First-principles data

crystal	space group	functional	real relative permittivity (n² − k²) at 633 nm	imaginary dielectric function ε2(633 nm)
TiIrPtZn	F4̄3m, No. 216	r²SCAN	4.9	22
Ca3Ni8In4	P63mc	r²SCAN	-8.0	17
HfTa₅Mn₄	P4/mmm, No. 123	r²SCAN	12	32
MnFe₃	Imm2, No. 44	r²SCAN	-1.0	17
CuZnAl₄	I4₁/amd, No. 141	r²SCAN	18	11
LaMg2Ge2	I4/mmm	r²SCAN	5.6	20
Zn2Ga2Sn	I4/mmm	r²SCAN	-44	33
Sc₂Ni₃Ge	P6₃/mmc, No. 194	r²SCAN	-1.0	22
Ba₂PtCuAl₄	Amm2, No. 38	r²SCAN	-2.3	11
MoMnRhSi	F4̄3m, No. 216	r²SCAN	19	31
Y₂Pd₄Ga₃Sn	P4̄m2, No. 115	r²SCAN	-7.4	13
Mg7Ag2In	P3m1	r²SCAN	-15	32
CsCl-type DyMg	-	r²SCAN	-1.9	19
Ca₃Si	Pnma, No. 62	r²SCAN	-0.04	20
NiPd₂As₂	Ibam, No. 72	r²SCAN	-4.3	24
Ag₂SbSeS₂	Cmc2₁, No. 36	r²SCAN+rVV10	8.6	2.5
MgNbGe	P4/nmm, No. 129	r²SCAN	15	17
LaMnCuGe2	I-4m2	r²SCAN	5.8	20
CaZrZn₂	P4/mmm, No. 123	r²SCAN	2.6	22
TiTaC₂	P4/mmm, No. 123	r²SCAN	3.3	7.8
SrPt6Ga4	P-6m2	r²SCAN	-2.1	20
Ti2MoMn3	P4/mmm	r²SCAN	14	30
PdPt₅Zn₂	Pbam, No. 55	r²SCAN	-8.0	25
TiCuGa	P6₃/mmc, No. 194	r²SCAN	0.84	19